gaseous SiMe2(nBu)⁻, singlet, anion of: butyldimethylsilicon
functional: ωB97X-D3(BJ)
net atomic charge of silicon in the Hirshfeld scheme: -0.15 e
q_Hirshfeld per Me ligand: -0.26 e
Hirshfeld charge on the butyl ligand: -0.32 e

amorphous InGaZnO4 of low density (5.24 g/cm³), In atom (neighbours O at 2.00, 2.03, 2.15 and 2.20 Å; nearest metal Zn at 3.11 Å; 2.33 Å from the defect) at an O vacancy (charge +2; the missing O was bonded to 1 In, 1 Ga and 1 Zn; nearest metals In at 2.3 Å, Zn at 2.4 Å, Ga at 2.8 Å, In at 3.1 Å and Ga at 3.4 Å)
functional: HSE06 on r2SCAN geometries
remark: such values missed their lab check, which had only other elements; a learned potential made the glass
¹¹⁵In quadrupole coupling C_Q (eQV_zz/h): 703 MHz
asymmetry parameter of the nuclear quadrupole interaction: 0.56

NiAl(110) slab, initially bare, with F surface coverage of 8.7 atoms per square nanometre, removal of one surface atom as NiF2(g), 0.92 nm² surface cell
functional: RPBE//r2SCAN+rVV10
remark: not checked against measurements; a rebuilt layer, which a real surface needn't reach; an upper bound
ΔE_removal at the most favorable site found, with any ligands drawn from the surface: 6.48 eV

gas-phase reaction HfCpCl3 + HOSiH2OSiH2OH → Hf(OSiH2OSiH2OH)Cl3 + CpH, path: direct proton transfer from the second OH; second reactant: a molecular model of a pair of neighbouring silanols; surface modeled: silica
functional: ωB97M-V//ωB97X-D3(BJ)
remark: not checked against measurements
TS enthalpy at 298 K relative to separated reactants (singlet pathway, step 2 of 2): 14.1 kJ mol⁻¹